First-principles data

optB88-vdW//rev-vdW-DF2 gives the reaction 5/2 AlH3(N(CH3)3)(g) + 1/3 [MoF5]3(g) → Mo(s) + 5/2 AlHF2(g) + 5/2 N(CH3)3(g) + 5/2 H2(g) (remark: this method missed its lab check, putting depositions too far uphill) an electronic reaction energy ΔE_r of -3.83 eV, a reaction free energy at 200 °C with each gas at 1 bar of -7.19 eV, a reaction free energy at 300 °C with each gas at 1 bar of -7.84 eV and a reaction free energy at 400 °C with each gas at 1 bar of -8.48 eV.
optB88-vdW//rev-vdW-DF2 gives the reaction Ru(MeCp)2(g) + 5 H2(g) → Ru(s) + 6 C2H4(g) (remark: this method missed its lab check, putting depositions too far uphill) an electronic reaction energy ΔE_r of 1.01 eV, a reaction free energy at 200 °C with each gas at 1 bar of 0.62 eV, a reaction free energy at 300 °C with each gas at 1 bar of 0.41 eV and a reaction free energy at 400 °C with each gas at 1 bar of 0.23 eV.
optB88-vdW//rev-vdW-DF2 predicts that the reaction Rh(C2H4)2Cp(g) + 5/4 CH3CH2OH(g) → Rh(s) + 5/4 CH2CO(g) + 9/2 C2H4(g) (remark: this method missed its lab check, putting depositions too far uphill) has an electronic reaction energy ΔE_r of 2.72 eV, a reaction free energy at 200 °C with each gas at 1 bar of -0.38 eV, a reaction free energy at 300 °C with each gas at 1 bar of -0.95 eV and a reaction free energy at 400 °C with each gas at 1 bar of -1.52 eV.